First-principles data

| Crystal | Space group | System | Method | Remark | Theoretical bandgap [eV] | measured |
|---|---|---|---|---|---|---|
| Ni5GeAl | P4/mmm | - | PBEsol | - | 0.00 | - |
| ordered GaSb0.4As0.6 | I-4m2, tetragonal | - | TM | doubtful: the cell isn't fully relaxed | 0.41 | GaSb0.4As0.6 (alloy, F-43m): band gap 0.95 eV (298 K, E0 transition; flash-evaporated films and bulk samples, optical measurement) |
| ordered InP0.6Sb0.4 | Imm2, orthorhombic | - | HISS | - | 0.53 | - |
| Cu4NbTi | Immm, orthorhombic | - | HSE06 | - | 0.00 | - |
| hexagonal Gd2O3 | P-3m1 | +1.12% shear strain between [1-100] and [0001] | DD-r2SCANH | doubtful: the k-points may have missed a band edge, or a crossing of bands | 6.08 | unstrained Gd2O3 (Ia-3): band gap 5.2 eV |
| zinc blende MgSe | - | - | PBEsol+D3 | - | 2.72 | band gap 4.05 eV (zinc blende, 300 K) |
| rhombohedral Bi2Te3 | R-3m, rhombohedral | at 1.5 GPa | M06-2X | - | 3.13 | Bi2Te3 (R-3m) at ambient pressure: band gap 0.15 eV (0 K) |
| Cu3Ir | P-6m2, hexagonal | - | HISS+SOC | - | 0.00 | - |
| SnHfO4 | P2/c, monoclinic | - | HSE06 | - | 5.22 | - |
| CoNb2 | I4/mcm, tetragonal | - | LDA (VWN) | - | 0.00 | - |
| AgCd2InS4 | I-42m | - | HSE12s | - | 1.88 | - |
| Mo6WCo | C2/m, monoclinic | - | HSE03 | not the ground state | 0.00 | - |
| ordered Mg0.75Zn0.25O | Cmmm, orthorhombic | at 2 GPa | HSE06 | - | 5.38 | - |
| RhLiSe2 | R-3m, rhombohedral | - | TM | - | 0.71 | - |
| InScSe2 | P63/mmc, hexagonal | - | PBEsol | - | 0.00 | - |
| L12 TiPd3 | Pm-3m | -1.5% biaxial strain in the (111) plane | HSE06 | - | 0.00 | - |
| NaGeSb | P63mc, hexagonal | (0001)-plane biaxial strain: -1% | evGW0@r2SCAN | - | 0.77 | - |
| LaSn2Ge2 | P-3m1 | on the lattice of LaGa2Ge2 | HSE06 | - | 0.00 | - |
| La2Pd2GeAs | P-6m2 | at 1 GPa | HSE06 | - | 0.00 | - |
| Al6As5Sb | P3m1 | +3% biaxial strain in the (0001) plane | HSE06 | - | 1.37 | - |
| V5W3 | Cmmm | - | AM05 | - | 0.00 | - |
| CuRuNb | P63/mmc, hexagonal | constrained to the NbRuIr lattice | vdW-DF-cx | - | 0.00 | - |
| kesterite-type ZnAg2GeSe4 | - | - | HSE06 | - | 1.26 | - |
| rhombohedral Al4C3 | R-3m | +3.38% shear strain between [1-100] and [0001] | M08-HX | - | 4.51 | unstrained Al4C3 (R-3m): band gap 3.0 eV (approximate value) |
| MgCd2Hg2Se5 | R3m | - | HSE06 | - | 0.86 | - |
| rhombohedral BaTiO3 | R3m | +3% biaxial strain in the (10-10) plane | mBEEF | - | 3.21 | unstrained BaTiO3 (tetragonal perovskite): band gap 3.2 eV (approximate value) |
| Cu2ZnCdV2O8 | C2/m | - | r2SCAN+D3(BJ) | - | 1.18 | - |
| La6Pb3O2 | I4/mmm | - | HSE06 | - | 0.00 | - |
| CdRhHf4 | P4/mmm, tetragonal | constrained to the Hf4RhIn lattice | SG4 | - | 0.00 | - |
| InV2N | P63/mmc, hexagonal | constrained to the Ti2InN lattice | LDA | - | 0.00 | - |
| ordered Ga0.5Al0.5N | P3m1, trigonal | constrained to the InAlN2 lattice | r2SCAN0 | - | 3.85 | - |
| Au3V2Nb | P4/mmm, tetragonal | constrained to the NbV2Rh3 lattice | HSE06 | - | 0.00 | - |